| Crystal | Symmetry | System | Method | Result |
|---|---|---|---|---|
| In2RhV5 | P-4m2 | strained +4.5% in shear between [100] and [001] | DFT (LDA) | electronic density of states near the Fermi level (within about 0.2 eV) 0.832 states/eV per atom |
| Mg2S3TeZn2 | R3m | - | DFT-PBEsol | ρ_calc 3.628 g/cm³; average nearest-neighbor distance 2.405 Å; a 3.996 Å; unit-cell parameter c 40.04 Å; average distance from the Zn site to its 4 nearest neighbors 2.384 Å |